Calculated properties

CsCo2O4B (P-62c) by r2SCAN meta-GGA → largest atomic moment 2.31 μB, magnetisation 0.00 T, lead of parallel spins over the best other order -57 meV per magnetic atom
NaGe2VO6 (C2/c), double counting: following, kelvin: 600 by PBEsol+DMFT at 600 K → magnetic ions' share of the states at the poorer edge of that gap 86 %